DFT results

harmonic transition-state theory on r2SCAN+rVV10//rev-vdW-DF2 run on Mo(C6H6)* → Mo* + C6H6* on the Mo(111) surface (remark: the same calculation in rev-vdW-DF2 missed its lab check on barriers; the saddle has no imaginary mode on a rigid slab; an earlier saddle may be higher) finished: log10 kf(200 °C) in s⁻¹ = 3.6, log10 kf(300 °C) in s⁻¹ = 5.1, log10 kf(400 °C) in s⁻¹ = 6.2, lg(k_rev/s⁻¹) at 300 °C, site-normalised, unit coverages = 8.5
PBEsol ΔSCF on r2SCAN+rVV10 geometries run on (101)-oriented α-cristobalite SiO2 with a single-silanol surface concentration of 4.9 × 10¹⁴ cm⁻², Si atom (in a molecule with no bond to the surface; bonded to 3 O and C) of intact adsorbed SiPh(OMe)3, surface coverage 0.61 nm⁻² (remark: its lab check passed, but had no case like this) finished: Si 2p3/2 binding energy (referenced to the vacuum level of the adsorbate-free surface, calibrated to one measured line) = 107.90 eV, binding energy offset of the silicon 2p3/2 photoemission peak from the substrate's own peak = -0.50 eV
r2SCAN meta-GGA run on amorphous In-Ga-Zn-O (In:Ga:Zn = 5:1:3), O atom (bonded to 2 In and 1 Ga; 3.68 Å from the defect) at an O vacancy (charge 0; the missing O was bonded to 2 In, 1 Ga and 1 Zn; nearest metals Ga at 1.7 Å, Zn at 1.7 Å, In at 2.5 Å, In at 3.0 Å and Ga at 3.5 Å) (remark: not checked against measurements; a learned potential made the glass; with the core hole its sign may differ) finished: initial-state contribution to the O 1s binding energy shift from the average over O atoms in the defect-free film = -0.08 eV, initial-state O 1s core-level shift (CLS) from the same atom's binding energy in the pristine structure = -0.05 eV
r2SCAN+rVV10 run on amorphous-phase Zn2SiO4, reaction Si-O + HF → Si-F + H-O of one molecule with one Si-O bond, at one 1.65 Å bond picked as typical, with the attacked Si bonded to 4 O, and the leaving O to 1 Si and 2 Zn at angles of 117° and 134° to the bond, at the transition state (remark: a learned potential made the glass; other bonds change too; the highest of 3 saddles) finished: QTAIM charge of the attacked Si center = 3.21 e, Bader charge of the leaving oxygen = -1.31 e, atoms-in-molecules (AIM) net charge of the molecule's fluorine = -0.87 e, Bader charge of the transferred hydrogen = 0.63 e
ωB97M-V//ωB97X-D3(BJ) run on gaseous InMe(tBu), name: (tert-butyl)(methyl)indium finished: In 5p AO contribution to the excess-electron MO (optimized anion) = 38 %, In 5s AO contribution to the excess-electron MO (optimized anion) = 26 %, C 2p AO contribution to the excess-electron MO (optimized anion) = 21 %, H 1s AO contribution to the excess-electron MO (optimized anion) = 6 %, proportion of the added electron's orbital lying outside the occupied shells of the free atoms at the optimized anion geometry = 5 %, root-mean-square orbital radius r_rms of the excess electron (relaxed anion) = 2.4 Å
scalar-relativistic ωB97M-V run on an isolated pair of neutral F and Sn atoms, lowest electronic state found, relative to the separate atoms (remark: not checked against measurements) finished: interaction energy at a separation of 0.5 Å = 902.1 eV, interaction energy at a separation of 0.6 Å = 505.5 eV, interaction energy at a separation of 0.7 Å = 298.6 eV, interaction energy at a separation of 0.8 Å = 184.7 eV, interaction energy at a separation of 0.9 Å = 117.7 eV, interaction energy at a separation of 1 Å = 73.76 eV
r2SCAN meta-GGA run on amorphous In-Ga-Zn-O (In:Ga:Zn = 2:3:1), hydroxyl's O at interstitial H (charge +1) (remark: such values missed their lab check; a learned potential made the glass; some sites include a lasting rearrangement of the glass) finished: ¹⁷O C_Q magnitude (mean of 8 sites) = 5.88 MHz, lowest absolute value of C_Q(¹⁷O) across 8 sites = 5.07 MHz, upper end of the range of ¹⁷O C_Q magnitudes across 8 sites = 6.93 MHz, standard deviation (1σ) of the magnitude of the ¹⁷O quadrupolar coupling constant C_Q over 8 sites = 0.60 MHz
B2GP-PLYP-D3(BJ)//ωB97X-D3(BJ) run on gas-phase dissociative ionization e⁻ + InH2(SiMe3) → InH2⁺ + SiMe3 + 2 e⁻ (remark: not checked against measurements) finished: thermodynamic energy threshold E_thr at 0 K = 9.35 eV
DFT-LDA run on layered hexagonal (held flat) AlN with B on 25% of the cation sites, stress-free, one quasi-random Al36B12N48 cell (remark: not checked against measurements) finished: unit-cell edge length a = 3.050 Å, c = 4.490 Å
r2SCAN meta-GGA run on O vacancy with added H near the amorphous Al2O3/amorphous SiO2 interface, a-Al2O3 side of interface 1, d = 1.2 Å (remark: one site in one model; the glass itself may hold the carrier; the same calculation in HSE06 missed its lab check) finished: Et − Ev (+1/-1), a-Al2O3 = 3.48 eV
ωB97M-V//ωB97X-D3(BJ) run on loss of a neutral Pb atom from gaseous PbCl⁺ to give Cl⁺ (remark: not checked against measurements; an atom's spin-orbit lowering may be too small) finished: reaction energy for dissociation at 0 K = 8.85 eV
r2SCAN+rVV10 run on wurtzite AlN containing 4.17 at.% gadolinium relative to total cations, fully relaxed, one Al46Gd2N48 SQS, uniform switching through the layered hexagonal (P6_3/mmc) structure (remark: 4f levels left out) finished: cell volume per cation at the saddle point = 20.16 Å^3, saddle-point c/a ratio = 1.287, calculated band-gap energy (at the transition state) = 3.62 eV
rev-vdW-DF2//r2SCAN+rVV10 run on Ir(111) with 8.8×10¹⁴ F/cm² on its terrace, etch step *IrF4 + *F → IrF5(g) (the Ir is an adatom, and takes F from the terrace), 1.02 nm^2 surface supercell (remark: not checked against measurements; its electronic state is in doubt; the open-shell product is less sure) finished: Ea,overall (largest rise from any state to a later one, incl. desorption) = 3.39 eV
harmonic transition-state theory on rev-vdW-DF2 run on decomposition of surface-bound CHICO to surface-bound CICO and hydrogen adatom on Ru(0001) (remark: this method missed its lab check on barriers; probably too high; only an estimate, as no saddle converged; further bonds break past the saddle) finished: log10 kf(200 °C) in s⁻¹ = -21.7, log10 kf(300 °C) in s⁻¹ = -15.3, log10 kf(400 °C) in s⁻¹ = -10.8, common logarithm of the reaction probability per molecule striking the surface from the gas at 300 °C = -5.0
PBEsol ΔSCF on r2SCAN+rVV10 geometries run on Si(100)-p(2×2) (clean, buckled dimers), C atom (bonded to 2 H, N and C; one of 2 alike) of intact adsorbed SiH3(NEt2), surface coverage 0.85 nm⁻² (remark: not checked against measurements; at best metastable, as a reacted form is lower) finished: core-level C 1s binding-energy shift (relative to C bonded to 2 H, N and C in gaseous SiH3(NEt2)) = -0.50 eV
ωB97X-D3(BJ) run on gaseous Ga(NHMe)3, name: tris(methylamido)gallium finished: Hirshfeld charge q(Ga) = 0.55 e, Hirshfeld charge on each methylamido ligand = -0.18 e
r2SCAN+rVV10 run on a 5-layer stack of BN in Ab Bc Ab Bc Ab stacking, sites lettered from the bottom, anions in capitals (remark: not checked against measurements) finished: ⟨φ⟩_2 − ⟨φ⟩_1 (layer averages of the electrostatic potential at the atoms, numbered from the lowest layer) = 139.1 mV, upward e⁻ transfer (layer 1 → layer 2) = -3.29 ×10¹² cm⁻², ⟨φ⟩_3 − ⟨φ⟩_2 (layer averages of the electrostatic potential at the atoms, numbered from the lowest layer) = -114.6 mV, upward e⁻ transfer (layer 2 → layer 3) = 3.26 ×10¹² cm⁻², ⟨φ⟩_4 − ⟨φ⟩_3 (layer averages of the electrostatic potential at the atoms, numbered from the lowest layer) = 114.6 mV, upward e⁻ transfer (layer 3 → layer 4) = -3.26 ×10¹² cm⁻²
scalar-relativistic CCSD(T) run on isolated neutral Sr–I diatomic system, lowest state found, E(AB) − E(A) − E(B) (remark: not checked against measurements) finished: interaction energy at a separation of 2.6 Å = -2.298 eV
r2SCAN+SOC + Boltzmann transport with a constant mean free path run on MAX-phase Ti2GaN, r2SCAN-optimized geometry (remark: the same calculation in r2SCAN missed its lab check) finished: apparent Hall density at T = 295 K based on the magnitude of the average RH = 2.04 ×10²² cm⁻³, Hall-effect mobility at 295 K per nm of carrier mean free path = 1.98 cm2/V·s
rev-vdW-DF2 run on reaction Ta((CH3)3CN)(N(CH3)2)2(NH3)* → Ta((CH3)3CN)(N(CH3)2)2* + NH3* on N-terminated ε-TaN(10-11) (remark: this method missed its lab check) finished: activation energy (Ea) relative to the adsorbed reactant state = 0.43 eV
PBE0-D3(BJ) on r2SCAN+rVV10 geometries run on amorphous-phase GeS2, reaction Ge-S + H2O → Ge-OH + H-S of one molecule with one Ge-S bond, single site chosen for a low-energy TS and product: bond length 2.14 Å, Ge under attack bound to 3 S, departing S bound to 2 Ge with a bond angle of 100° (remark: the same calculation in r2SCAN+rVV10 missed its lab check on reaction energies; a learned potential made the glass; the attacked bond doesn't fully break) finished: net reaction energy E_rxn (reference: molecule in vacuum and empty glass matrix, negative values favorable) = -0.77 eV
PBEsol + Boltzmann transport with a constant mean free path run on LaAl (Cmcm), r2SCAN-optimized geometry, lattice parameters a > b > c (remark: the same calculation in r2SCAN missed its lab check; so anisotropic that a polycrystal's value can lie far from the mean) finished: ordinary low-field Hall coefficient RH for B ∥ a at 295 K (negative for electrons) = -9.77 ×10⁻¹⁰ m³/C, ordinary RH (B ∥ b, B → 0, 295 K) = 10.5 ×10⁻¹⁰ m³/C, RH (ordinary, B → 0, B ∥ c, T = 295 K, negative if electron-like) = -8.43 ×10⁻¹⁰ m³/C, ordinary Hall coefficient R0 in the weak-field limit at 295 K, averaged over directions (negative for electron-like carriers) = -2.56 ×10⁻¹⁰ m³/C
rev-vdW-DF2 run on bare monoclinic HfO2(001) substrate, ordered monolayer of the sulfonic acid C4H10O3S (R-SO3H → RSO3* + H*, R = butyl, H* on a surface anion) (remark: not checked against measurements; a small difference, which magnifies errors; at one density or more, includes a rearrangement of the surface) finished: energy change per molecule added on taking the packing density from 2.53 to 3.79 per nm² (negative if energy is released) = -2.8 eV
r2SCAN with HSE06 band edges run on α-quartz GeO2 (P3121), interstitial F, with the pure elements as reservoirs (remark: a lower state may be missing; not checked against measurements) finished: formation energy (EF = Eg/2) = -0.13 eV, preferred defect charge q with the electron chemical potential at mid-gap = -1 e
r2SCAN+rVV10 run on amorphous-phase Ta2O5, reaction Ta-O + NH3 → Ta-NH2 + H-O of one molecule with one Ta-O bond, at one 1.92 Å bond picked for a low product, with the attacked Ta bonded to 5 O, and the leaving O to 2 Ta at an angle of 153° to the bond, at the transition state (remark: a learned potential made the glass; the attacked bond doesn't fully break) finished: imaginary normal-mode frequency with the remainder of the glass matrix immobilized = 248 cm^-1, Ta–O distance for the scissile bond (attacked to departing atom) = 2.28 Å, internuclear distance r between the attacked tantalum and the nitrogen of the attacking molecule = 2.05 Å, N(molecule)–H(transferred) distance = 1.63 Å, leaving O–transferred H separation = 1.05 Å
ωB97M-V//ωB97X-D3(BJ) run on gaseous BCl(NH3), name: amminechloroboron finished: B 2s character of the orbital vacated on vertical ionization = 45 %, B 2p character of the orbital vacated on vertical ionization = 30 %, Cl 3p character of the orbital vacated on vertical ionization = 9 %, H 1s character of the orbital vacated on vertical ionization = 4 %, weight of the vertical-ionisation hole orbital outside the span of the occupied free-atom shells = 7 %, RMS radius of the orbital vacated by vertical ionization = 1.6 Å
RPBE on rescaled r2SCAN geometries run on Os (P6_3/mmc), free-standing 1 nm diameter [0001] nanowire, 24 atoms in one repeat length (remark: not checked against measurements) finished: per-atom excess energy E_exc vs. bulk (0 K) = 1.307 eV per atom, excess energy per unit nominal surface area at 0 K = 3.65 J m⁻²
r2SCAN meta-GGA run on RhAl (Pm-3m), free-standing 0.49 nm diameter [110] nanowire, wire stoichiometry Al3Rh3, 6 atoms in the 1D unit cell finished: calculated band gap = 0.16 eV
ωB97M-V//ωB97X-D3(BJ) run on the gas-phase ion-pair formation e⁻ + TaOBr2 → TaBr2⁺ + O⁻ + e⁻ (remark: not checked against measurements) finished: thermodynamic energy threshold E_thr at 0 K = 14.17 eV
RPBE ΔSCF on r2SCAN+rVV10 geometries run on bare (001) surface of C54-TiSi2, O atom (in O4Ru; bonded to Ru, and to Si and Ti of the surface; one of 4 alike) of reacted RuO4 (split into O3Ru (on Si and Ti) and O (on Si and Ti)), surface coverage 0.64 nm⁻² (remark: its lab check passed, but had no case like this; the thin slab distorts; the surface is metastable, as it has a lower form; other products may be lower) finished: O 1s BE (vs. EF, one-point calibration to experiment) = 530.49 eV
r2SCAN+rVV10//rev-vdW-DF2 run on reaction 3 CoSi(s) + CoH(PF3)4(g) → 4 CoP(s) + 3 SiF4(g) + 1/2 H2(g) (remark: this method missed its lab check, putting depositions too far uphill) finished: ZPE-uncorrected reaction energy (electronic energies only) = -9.38 eV, Gibbs free energy change at 200 °C for gaseous reactants and products each at 1 bar = -11.08 eV, Gibbs free energy change at 300 °C for gaseous reactants and products each at 1 bar = -11.40 eV, Gibbs free energy change at 400 °C for gaseous reactants and products each at 1 bar = -11.71 eV
r2SCAN meta-GGA run on Se solute at the Σ9(221)[1-10] STGB in fcc Cu, one Cu atom replaced by solute per 0.77 nm² of GB, 1.6 Å from the boundary plane (remark: this method missed its lab check) finished: segregation energy relative to a substitutional site in bulk Cu (negative = favorable segregation) = -0.37 eV